Calculated properties

When Ge at the Cu Σ11 (113) symmetric tilt GB with [1-10] tilt axis (fcc) (solute swapped for a Cu atom 1.2 Å from the plane of the boundary, one per 0.85 nm² of boundary area) is calculated with r2SCAN (remark: this method missed its lab check), the impurity segregation energy with respect to the substitutional position in bulk Cu (negative = attractive) is -0.15 eV.